{"formula": "α-cristobalite SiO₂(101) with a single-silanol density of 4.9 nm⁻²", "case": "reaction O-SiH2(NHtBu)* + O → O-SiH(NHtBu)* + OH (hydrogen abstraction by a radical; following O-H* + SiH2(NHtBu)2 → O-SiH2(NHtBu)* + tBuNH2; the grafted Si is bonded to one O of the surface), 1.63 nm² cell", "xc": "r2SCAN+rVV10", "ε_HOMO of the starting slab relative to the vacuum level [eV]": -6.45, "vacuum-referenced LUMO level of the slab prior to the reaction [eV]": -1.18, "E_HOMO (slab, vs. vacuum, after reaction, any gas product removed) [eV]": -4.89, "vacuum-aligned lowest empty level of the slab after reaction and purge of any gaseous product [eV]": -2.57}
{"formula": "the reaction Ir(MeCp)(cod)* → Ir(cod)* + (MeCp)* on Ir(100)", "case": "cod: 1,5-cyclooctadiene", "xc": "optB88-vdW//rev-vdW-DF2", "remark": "this method puts whole depositions too far uphill", "reaction energy with each species adsorbed separately [eV]": -4.00}
{"formula": "Mo₃Si", "sg": "Pm3̄n, No. 223", "case": "substitutional Rh impurity at the Mo site, rich limits set by the pure elements or spontaneous vacancies, ignoring other compounds", "xc": "PBEsol on r2SCAN geometries", "remark": "not checked against measurements", "heat of solution of bulk rhodium at the Mo-rich limit [eV]": 0.72, "heat of solution of bulk rhodium at the Si-rich limit [eV]": 0.22}
{"formula": "amorphous phase of In-Ga-Zn-O with 4:1:1 cation stoichiometry", "case": "Ga atom (bonded to 4 O; to 5 O without the defect; 2.49 Å from the defect) at interstitial H (charge -1; as a hydroxyl; nearest metals Ga at 2.5 Å, Ga at 2.5 Å, In at 2.6 Å, In at 2.7 Å and In at 2.8 Å)", "xc": "DFT (r2SCAN)", "remark": "not checked against measurements; a learned potential made the glass; the structure isn't a minimum in HSE06; metals trap two of the electrons, and in HSE06 such forms are almost never as stable as charge +1; without the cell's charged background, about 0.2 eV higher per unit of positive charge; with the core hole its sign may differ", "Ga 1s binding energy shift in the initial-state approximation, relative to the Ga mean in the pristine film [eV]": 0.47, "initial-state Ga 1s core-level binding energy shift relative to the same atom in the defect-free structure [eV]": 0.54}
{"formula": "F-terminated m-ZrO₂(1̄11) (18.0 F nm⁻²)", "case": "reaction Zr* + 4 F* + 2 NMe3(g) → Zr vacancy + ZrF4(NMe3)2(g) at a top Zr atom (originally bonded to 6 F; already out on the surface, 6.4 Å from its lattice site), in a rebuilt form of the surface, 1.33 nm² cell", "xc": "RPBE//r2SCAN+rVV10", "remark": "not checked against measurements; the surface has many rebuilt forms, and lower ones may exist; the surface is metastable, as it has a lower form", "overall reaction energy per atom removed [eV]": 0.10}
{"formula": "amorphous In-Zn oxide (In:Zn = 1:1)", "case": "O atom (bonded to 3 In and 1 Zn; 3.56 Å from the defect) at interstitial H (charge +1; as a hydroxyl; nearest metals In at 2.6 Å, In at 2.7 Å, In at 2.8 Å, Zn at 3.0 Å and In at 3.1 Å)", "xc": "DFT (r2SCAN)", "remark": "such values missed their lab check; a learned potential made the glass", "NQCC C_Q for ¹⁷O [MHz]": -2.03, "quadrupole asymmetry parameter η": 0.89}
{"formula": "non-crystalline Ga-Zn oxide of metal composition Ga:Zn = 1:2", "case": "Zn atom (bonded to 4 O at 1.91 to 2.00 Å), defect-free, quenched sample 3", "xc": "r2SCAN with semicore states", "remark": "such values missed their lab check; a learned potential made the glass", "⁶⁷Zn NQCC (C_Q) [MHz]": 16.0}
{"formula": "surface-hydroxylated anatase TiO₂(001) (4.7 OH_t/nm²)", "case": "Ti atom (in I2Ti; bonded to 2 I, and to 2 O of the surface) of the adsorbed product of the step O-H* + O-TiI3* → (O)2TiI2* + HI (earlier: TiI4 binds at O-H and loses I as HI), coverage 0.78 per nm²", "xc": "r2SCAN ΔSCF on r2SCAN+rVV10 geometries", "remark": "not checked against measurements; the real surface's full reconstruction is left out; the product may have lower forms; less sure for a transition metal in a compound", "core-level Ti 2p3/2 binding-energy shift (relative to Ti bonded to 4 I in gaseous titanium tetraiodide) [eV]": -0.61, "initial-state part of the Ti 2p3/2 shift (relative to Ti bonded to 4 I in gaseous titanium tetraiodide) [eV]": -0.12, "final-state (screening) part of the Ti 2p3/2 shift (relative to Ti bonded to 4 I in gaseous titanium tetraiodide) [eV]": -0.49}
{"formula": "monoclinic HfO2", "sg": "P21/c", "case": "Ca on Hf's site next to interstitial H, charge 0, spin 1/2, about C1 symmetry, nucleus: Hf with 7 O at 2.05 to 2.28 Å, 2.12 Å from the atom with the most spin", "xc": "PBEsol on HSE06 geometries", "remark": "this charge is never the stable one", "net spin within the atom's Voronoi cell [electrons]": -0.005}
{"formula": "the reactant complex of the gas-phase abstraction Ru(CH2CHCHCH2)(PhEt) + F → Ru(cyclo[C(CHCH3)CHCHCHCHCH])(CH2CHCHCH2) + HF", "case": "doublet; PhEt: ethylbenzene", "xc": "ωB97X-D3(BJ)", "relative entropy at 298 K and 1 bar (vs. separated reactants) [J/(mol K)]": -92.1, "Ru···F separation in the additional bonding contact between the reactants [Å]": 1.94, "Mayer bond order for the additional inter-reactant Ru-F bond": 0.57, "total Hirshfeld charge of the reactant 1 fragment [e]": 0.37, "summed atomic spin populations Σρ_spin of the reactant 1 fragment": 0.95}
{"formula": "conversion of surface-bound BH₃ to surface-bound BH₂ and one H adatom on Mo(110) with acac preadsorbed at an areal density of 2.3 nm⁻²", "case": "1.75 nm² cell, acac: acetylacetonate", "xc": "rev-vdW-DF2", "remark": "this method missed its lab check on clean surfaces' barriers; the layer has a lower arrangement that the search missed; the barrier may be too high, as the path starts above the reactants' lowest state; any barrier to entering the layer is left out", "transition-state energy relative to the gas-phase reactant [eV]": -2.47}
{"formula": "the reaction CH2CHCH2* → CH2CCH2* + H* on Ni-terminated δ-Ni2Si(100) (axes b < a < c) precovered with 1.9 Cl per nm²", "case": "1.05 nm² cell", "xc": "r2SCAN+rVV10//rev-vdW-DF2", "remark": "the same calculation in rev-vdW-DF2 missed its lab check on clean surfaces' barriers", "forward activation barrier from the adsorbed reactant [eV]": 1.28, "transition-state energy relative to that on the clean surface, both referenced to the gas phase [eV]": 0.19}
{"formula": "amorphous Si₂N₂O (NH₂: 1.7 nm⁻², OH: 3.4 nm⁻², NH: 3.4 nm⁻²)", "case": "C atom (bonded to O and 2 C) of intact adsorbed hexafluoroacetylacetone (enol), coverage 0.85 per nm²", "xc": "PBEsol ΔSCF on r2SCAN+rVV10 geometries", "remark": "its lab check passed, but had no case like this; one small patch, and a learned potential made the glass; the surface is metastable, as it has a lower form; at best metastable, as a reacted form is lower", "C 1s core-level binding energy (CLBE, from the surface's pre-adsorption vacuum level, aligned to one measured peak) [eV]": 291.94}
{"formula": "Zn_Hf near the a-HfO₂/a-InGa₃Zn₂O₈ interface", "case": "1.0 Å into the amorphous HfO2 from interface 1, at a site bonded to 5 O", "xc": "hybrid DFT (HSE06)", "remark": "one site in one model; this method missed its lab check", "isotropic 17O hyperfine parameter at the most spin-polarized atom in charge state +1 [MHz]": -45.7}
{"formula": "product complex of the gas-phase protolysis Rh(CH2CHCHCH2)Cp + CH3SH → Rh(CH2CHCHCH2)(CH3S) + CpH", "case": "singlet", "xc": "PW6B95-D3(BJ)//ωB97X-D3(BJ)", "remark": "not checked against measurements", "relative enthalpy ΔH at 298 K (isolated reactants taken as zero) [kJ/mol]": 32.0}
{"formula": "IrO₂", "sg": "P4₂/mnm, No. 136", "case": "interstitial N (Nᵢ) diffusion, at rest N takes a site of O and pushes that atom out, at the highest saddle for diffusion in three dimensions, N next to 2 O and 2 Ir", "xc": "DFT (r2SCAN)", "shortest N-O interatomic distance [Å]": 1.78, "shortest N-Ir interatomic distance [Å]": 1.95, "N offset from the nearest ideal O position [Å]": 1.28, "N jump distance [Å]": 2.32}
{"formula": "non-crystalline In-Zn oxide of metal composition In:Zn = 1:3", "case": "O atom (bonded to 1 In and 3 Zn; 2.85 Å from the defect) at an O vacancy holding one H (charge +1; as H on metal; the missing O was bonded to 2 In and 2 Zn; nearest metals Zn at 1.9 Å, Zn at 2.2 Å, In at 2.4 Å, In at 2.4 Å and Zn at 3.1 Å)", "xc": "HSE06 on r2SCAN geometries", "remark": "such values missed their lab check; a learned potential made the glass", "NQCC C_Q for ¹⁷O [MHz]": -3.46}
{"formula": "reactant complex of the gas-phase protolysis WHCp2Cl + HCl → WCp2Cl2 + H2", "case": "singlet", "xc": "ωB97X-D3(BJ)", "relative entropy at 298 K and 1 bar (vs. separated reactants) [J/(mol K)]": -125.3, "total Hirshfeld charge of the reactant 1 fragment [e]": 0.10}
{"formula": "Al(hfac) adsorbed on Al/Cu-terminated θ-CuAl2(101)", "case": "hfac: hexafluoroacetylacetonate", "xc": "optB88-vdW//rev-vdW-DF2", "remark": "the same calculation in rev-vdW-DF2 missed its lab check", "reaction energy of formation from solid aluminum and the gases H₂O, CH₄, HF and H₂ [eV]": 6.59}
{"formula": "ZrSi₂", "sg": "Cmcm, No. 63", "case": "C bound to the Si vacancy, the lowest of the inequivalent Si sites", "xc": "RPBE on rescaled r2SCAN geometries", "remark": "not checked against measurements", "log10 of the vacancy concentration per host atom required to trap 50% of the C at 100 °C": -21.1, "log10 of the vacancy concentration per host atom required to trap 50% of the C at 400 °C": -12.2, "log10 of the vacancy concentration per host atom required to trap 50% of the C at 800 °C": -8.0}
{"formula": "reaction [Zr(HPO₄)(H₂PO₄)(OH)(H₂O)₄] ⇌ [Zr(HPO₄)₂(OH)(H₂O)₂]⁻ + 2 H₂O + H⁺ in aqueous solution", "case": "ligand, in any protonation state: phosphate", "xc": "r2SCAN-D4/SMD//B3LYP-D4 with no outer waters and a literature proton hydration energy", "remark": "the same calculation in ωB97M-V/SMD missed its lab check; the method's mean absolute error on like measurements is 4.0 log units", "−log Ka at 25 °C": 0.6}
{"formula": "hexagonal La2O3", "sg": "P-3m1", "case": "vanadium (V, which isn't a vacancy) on La's site, net spin 2 μB at charge 0 and 3 μB at charge -1", "xc": "DFT (r2SCAN)", "remark": "one vibration describes it poorly; the host also self-traps holes; such values missed their lab check", "photoluminescence linewidth at 0 K for recombination of a valence-band hole with the defect in charge state -1 [eV]": 0.39}
{"formula": "a shorted capacitor of wurtzite Al0.67Sc0.33N (0001) between Pt(111) electrodes", "case": "8 cation planes thick, ordered alloy with zigzag chains of the rarer cation, fcc Pt strained to fit the film, abrupt single-domain model, with Ga in place of all the outermost cations at its top interface", "xc": "RPBE on r2SCAN+rVV10 geometries", "remark": "not checked against measurements; such voltages were far off in lab checks, mostly with the wrong sign", "V_built-in (top-electrode minus bottom-electrode electron barrier, zero electric displacement) [V]": -0.05}
{"formula": "clean p(2×2)-reconstructed Si₀.₅Ge₀.₅(100) surface with asymmetric dimers", "case": "O atom (in OH; bonded to H, and to Si of the surface) of reacted H2O2 (split into OH (on Ge and Si) and OH (on Si)), coverage 0.82 per nm²", "xc": "PBEsol ΔSCF on r2SCAN+rVV10 geometries", "remark": "one random arrangement of the alloy; other products may be lower", "O 1s core-level binding energy (CLBE, from the surface's pre-adsorption vacuum level, aligned to one measured peak) [eV]": 537.06}